crystal, symmetry, case, functional, remark, result
CuPt-ordered In0.5Ga0.5As, -, -, PBE+D3(BJ), -, lowest ω_opt(Γ) (< 0 if imaginary) 47.31 1/cm
trigonal AuInO2, P3m1, -, MACE-MPA-0 (machine-learned potential), -, lowest ω_opt(Γ) (< 0 if imaginary) 37.32 1/cm
rhombohedral indium sulfide, R-3c, -, DFT-PBE, -, lowest ω_opt(Γ) (< 0 if imaginary) 58.88 1/cm
tetragonal CSiTa2, P4/mmm, -, DFT-PBE, -, lowest ω_opt(Γ) (< 0 if imaginary) -28.04 1/cm
WC-type tungsten mononitride, -, -, DFT-PBEsol, -, lowest ω_opt(Γ) (< 0 if imaginary) 480.6 1/cm
BN, P-6m2, -, DFT (LDA), -, lowest ω_opt(Γ) (< 0 if imaginary) 70.97 1/cm
GeSi5, Imm2, +3% uniaxial strain along [001], revPBE, -, lowest ω_opt(Γ) (< 0 if imaginary) 119.9 1/cm
trigonal ordered Cd0.5Zn0.5O, P3m1, -, WC, -, lowest ω_opt(Γ) (< 0 if imaginary) 37.69 1/cm
cadmium iodide, -, ultrathin sheet, DFT-PBE, -, lowest ω_opt(Γ) (< 0 if imaginary) 44.61 1/cm
Ag2Cu3, R-3m, -, SevenNet-l3i5 (machine-learned potential), -, lowest ω_opt(Γ) (< 0 if imaginary) 44.71 1/cm
orthorhombic ordered Si0.5Ge0.5, Imm2, under biaxial strain of +1% in the (001) plane, SevenNet-0 (machine-learned potential), -, lowest ω_opt(Γ) (< 0 if imaginary) 70.73 1/cm
hexagonal AuNaTe, P63/mmc, "ε_[0001] = +1%, uniaxial", vdW-DF, -, lowest ω_opt(Γ) (< 0 if imaginary) -41.76 1/cm
monoclinic O7ScSi2Y, C2, under biaxial strain of +2.4% in the (001) plane, DFT-PBEsol, -, lowest ω_opt(Γ) (< 0 if imaginary) 116.3 1/cm; one-third of the trace of the high-frequency dielectric tensor 3.474; zero-frequency electronic refractive index (directional average) 1.864
hexagonal aluminum diboride, P6/mmm, -, DFT-r2SCAN, -, lowest ω_opt(Γ) (< 0 if imaginary) 303.9 1/cm
rhombohedral CoFe6Pt, R-3m, -, EAM (force field), -, lowest ω_opt(Γ) (< 0 if imaginary) 115.9 1/cm
wurtzite mercury telluride, P63mc, under biaxial strain of +1.5% in the (11-20) plane, DFT-PBEsol, -, lowest ω_opt(Γ) (< 0 if imaginary) 19.07 1/cm
Pb2FeTaO6, P4/mmm, -, DFT-PBEsol, not the ground state, lowest ω_opt(Γ) (< 0 if imaginary) -43.78 1/cm
orthorhombic AgH2AlCO5, Imma, -, MACE-MPA-0 (machine-learned potential), -, lowest ω_opt(Γ) (< 0 if imaginary) -34.27 1/cm
2H-tungsten disulfide, P63/mmc, -, GFN1-xTB (tight binding), doubtful: it relaxed to a cell whose proportions differ from the given one's by over 8%, lowest ω_opt(Γ) (< 0 if imaginary) 23.55 1/cm
rhombohedral ordered CoGe0.25Si0.75, R3, "ε_[0001] = +1.5%, uniaxial", MACE-MPA-0 (machine-learned potential), -, lowest ω_opt(Γ) (< 0 if imaginary) 158.5 1/cm
tetragonal Al2LaO6Sc, P4/mmm, -, MACE-MPA-0+D3(BJ) (machine-learned potential), -, lowest ω_opt(Γ) (< 0 if imaginary) -249.7 1/cm
hexagonal BrCa2Sb, P-6m2, -, PET-OMat-S (machine-learned potential), -, lowest ω_opt(Γ) (< 0 if imaginary) 59.86 1/cm
tetragonal Bi2GeTe4, I-4m2, -, DFT-PBE, -, lowest ω_opt(Γ) (< 0 if imaginary) -99.70 1/cm
TiS2, P-3m1, "+2.4% biaxial strain in the (0001) plane, other dimensions held", r2SCAN+rVV10, -, lowest ω_opt(Γ) (< 0 if imaginary) 130.1 1/cm